Calculated properties

Q: What does RPBE on r²SCAN geometries give for substitutional Ta on the Pd site in amorphous Pd<sub>80</sub>Si<sub>20</sub> (site average) (remark: not checked against measurements; a learned potential made the glass; sites were chosen for an easy hop of the host's atom)?
A: The E<sub>m</sub> into a neighbouring V_Pd is 0.46 eV.

Task: estimate the rev-vdW-DF2 on r²SCAN+rVV10 geometries result for the reaction Si-H + NH3 → Si-NH2 + H2 of one molecule with one Si-H bond in a-Si:H (10% H, H<sub>12</sub>Si<sub>108</sub> cell) (at one representative 1.5 Å bond, attacked Si with bond lengths Si–H 1.50 Å and Si–Si 2.33, 2.35 and 2.48 Å, leaving H bonded to 1 Si) (remark: barely checked against measurements; a learned potential made the glass; other bonds change too; probably about 0.2 eV too low, to judge by coupled cluster on molecules; the highest of 2 saddles; the molecule is no longer intact at the start).
Answer: ΔE‡ relative to the molecule's lowest minimum beside the bond 0.50 eV